Simulation summary

interstitial oxygen in amorphous gallium zinc oxide (Ga:Zn = 1:1), site with a peroxide configuration at q = 0, O–Ga and O–Zn bonds of 1.91 and 2.00 Å on one O and 1.89 and 2.32 Å on the other, respectively by HSE06 (relaxed in HSE06) (remark: a learned potential made the glass; not checked against measurements, and a related check on crystals missed; the RPA puts such levels lower in energy; one site in one model) → transition level below conduction band (0/-2) 1.49 eV
interstitial oxygen in amorphous indium zinc oxide (In:Zn = 5:1), at a site where it rests at charge 0 as a peroxide ion, with O bonded to In at 2.24 Å, In at 2.26 Å, In at 2.48 Å, and O bonded to Zn at 1.99 Å, In at 2.16 Å, In at 2.47 Å by HISS (remark: a learned potential made the glass; not checked against measurements, and a related check on crystals missed; a single hole may be bound too weakly; one site in one model; a lower form of another sort isn't counted) → transition level below conduction band (0/-1) 0.19 eV, transition level below conduction band (-1/-2) 1.67 eV, transition level above valence band (0/-1) 2.63 eV, transition level above valence band (-1/-2) 1.15 eV
nitrogen substituting for oxygen in amorphous indium gallium zinc oxide (In:Ga:Zn = 1:2:1), on O site, pre-defect bond distances to Ga/Zn/In = 1.85/1.94/2.27 Å by DD-PBE0 (remark: a learned potential made the glass; not checked against measurements, and a related check on crystals missed; a single hole may be bound too weakly; one site in one model) → transition level below conduction band (+1/0) 2.06 eV, transition level below conduction band (0/-1) 1.00 eV, transition level above valence band (+1/0) 1.75 eV, transition level above valence band (0/-1) 2.81 eV
O_i in a-In-Ga-Zn-O (In:Ga:Zn = 2:1:1), site that forms a peroxide in charge state 0, with O–In bond lengths of 2.25 and 2.34 Å for one O and 2.23, 2.29 and 2.30 Å for the other by DFT (r2SCAN) (remark: a learned potential made the glass; not checked against measurements, and a related check on crystals missed; a single hole may be bound too weakly; one site in one model; a lower form of another sort isn't counted) → transition level below conduction band (0/-1) 0.26 eV, transition level below conduction band (-1/-2) 0.85 eV, transition level above valence band (0/-1) 0.78 eV, transition level above valence band (-1/-2) 0.19 eV
O-site N dopant in a-InGaZnO4, O site, originally CN = 3 with r(O–Ga) = 1.89, 1.89 Å and r(O–In) = 2.20 Å by DFT (r2SCAN) (remark: a learned potential made the glass; not checked against measurements, and a related check on crystals missed; a single hole may be bound too weakly; one site in one model) → transition level below conduction band (+1/0) 0.50 eV, transition level below conduction band (0/-1) 0.30 eV, transition level above valence band (+1/0) 0.79 eV, transition level above valence band (0/-1) 0.99 eV
O vacancy in amorphous In–Ga–O with a cation ratio In:Ga of 1:2, sample-averaged value by HISS (remark: a learned potential made the glass; not checked against measurements) → transition level below conduction band (+2/0, between each charge's most stable site) 0.13 eV
O interstitial in amorphous Ga2O3, site where the 0 charge state forms a peroxide anion, each O coordinated to two Ga, at 1.88 and 2.15 Å for one O and 1.98 and 2.08 Å for the other by DD-PBE0 (remark: a learned potential made the glass; not checked against measurements, and a related check on crystals missed; one site in one model) → transition level below conduction band (0/-2) 2.35 eV, transition level above valence band (0/-2) 2.39 eV
nitrogen substituting for oxygen in amorphous indium gallium zinc oxide (In:Ga:Zn = 1:4:1), at an O site with original bond lengths of 1.85, 1.90 and 2.13 Å (Ga–O) and 2.20 Å (Zn–O) by DD-PBE0 (remark: a learned potential made the glass; not checked against measurements, and a related check on crystals missed; a single hole may be bound too weakly; one site in one model) → transition level below conduction band (0/-1) 1.57 eV, transition level above valence band (0/-1) 2.44 eV
STHs (O-O peroxide defect, q = +2) in a-In-Ga-O (In/Ga = 1/5), on atoms within a few Å of an O site at the VBM, initially bonded to Ga (1.81 Å), Ga (1.98 Å) and In (2.07 Å) by DFT (r2SCAN) (remark: a learned potential made the glass; not checked against measurements, and a related check on crystals missed; one site in one model) → transition level below conduction band (+2/0) 2.01 eV, transition level above valence band (+2/0) 0.05 eV
N_O in amorphous In-Zn oxide (In:Zn = 2:1), O site with d(O–Zn) = 1.98 Å and d(O–In) = 2.12, 2.12, 2.59 Å in the defect-free cell by HISS (remark: a learned potential made the glass; not checked against measurements, and a related check on crystals missed; a single hole may be bound too weakly; one site in one model) → transition level below conduction band (+1/0) 0.85 eV, transition level below conduction band (0/-1) 0.89 eV, transition level above valence band (+1/0) 1.93 eV, transition level above valence band (0/-1) 1.89 eV
F_O in amorphous In-Ga oxide (In:Ga = 2:1), O site originally coordinated by Ga (1.81 Å) and two In (2.14 and 2.28 Å) by DFT (r2SCAN) (remark: a learned potential made the glass; not checked against measurements; one site in one model; in a larger cell the conduction band may take its electrons) → transition level below conduction band (+1/-1) -1.81 eV
O on B's site beside a vacancy of N in free-standing monolayer h-BN by hybrid DFT (HSE06) (remark: the same atoms are lower as another defect; the conduction band edge is a weakly bound state; such values missed their lab check) → transition level below conduction band (0/-1) 0.58 eV
F_O in amorphous In-Ga oxide (In:Ga = 3:1), O site with d(O–Ga) = 1.97 Å and d(O–In) = 2.12, 2.19, 2.32 Å in the defect-free cell by hybrid DFT (HSE06) (remark: a learned potential made the glass; not checked against measurements; one site in one model) → transition level below conduction band (+1/-1) -1.21 eV
interstitial O in amorphous In-Zn oxide (In:Zn = 1:1), at a site where it rests at charge 0 as a peroxide ion, with O bonded to In at 2.16 Å, In at 2.16 Å, and O bonded to Zn at 2.01 Å, In at 2.23 Å by DFT (r2SCAN) (remark: a learned potential made the glass; not checked against measurements, and a related check on crystals missed; the RPA puts such levels lower in energy; one site in one model) → transition level below conduction band (0/-2) 0.39 eV
O_i in a-In-Ga-Zn-O (In:Ga:Zn = 3:1:2), site hosting a peroxo group at defect charge 0, one O having Ga and Zn neighbors at 1.92 and 1.98 Å respectively, its partner two Ga at 2.02 and 2.09 Å by hybrid DFT (HSE06) (remark: a learned potential made the glass; not checked against measurements, and a related check on crystals missed; a single hole may be bound too weakly; one site in one model) → transition level below conduction band (0/-1) -0.23 eV, transition level below conduction band (-1/-2) 1.37 eV, transition level above valence band (0/-1) 2.38 eV, transition level above valence band (-1/-2) 0.78 eV
interstitial O in amorphous In-Ga oxide (In:Ga = 1:1), at a site where it rests at charge 0 as a peroxide ion, with O bonded to Ga at 1.89 Å, In at 2.21 Å, and O bonded to In at 2.15 Å, Ga at 2.27 Å, In at 2.37 Å by HISS (remark: a learned potential made the glass; not checked against measurements, and a related check on crystals missed; one site in one model) → transition level below conduction band (0/-2) 1.33 eV, transition level above valence band (0/-2) 2.21 eV